Computed values

Be on Sn's site in rutile SnO2 (P42/mnm) (charge -2, Be relaxed off the site) was studied in DFT (r2SCAN), where its Be self-force constant along the softest principal axis equals 4.4 eV/Å², its middle eigenvalue of the on-site force-constant matrix of Be equals 13.8 eV/Å² and its Be self-force constant along the stiffest principal axis equals 13.9 eV/Å².

Within DFT (r2SCAN), beryllium incorporated on the gallium sublattice (Be_Ga) in beta-gallium oxide (C2/m) (Ga tetrahedral site, q = +1) is found to have a Be self-force constant along the softest principal axis of 7.4 eV/Å², a middle eigenvalue of the on-site force-constant matrix of Be of 19.4 eV/Å² and a Be self-force constant along the stiffest principal axis of 20.0 eV/Å².